First-principles data

Crystal  Space group  System  Theory  Rise of the phonon-limited resistivity with temperature at 300 K in r2SCAN, with any correction for spin-orbit coupling [% per K]
CsCl-type TlMg  -  -  Ziman's formula (on r2SCAN's electron-phonon coupling, with PBEsol's spin-orbit correction)  0.339
GaHf$_{2}$  I4/mcm  -  Ziman's formula (on r2SCAN's electron-phonon coupling, with PBEsol's spin-orbit correction)  0.351
Sn$_{6}$PdBa$_{2}$  Amm2  spin-orbit: if heavy  Ziman's formula (on r2SCAN's electron-phonon coupling, with PBEsol's spin-orbit correction)  0.339
Ir$_{8}$Ta  I4/mmm  -  Ziman's formula (on r2SCAN's electron-phonon coupling, with PBEsol's spin-orbit correction)  0.358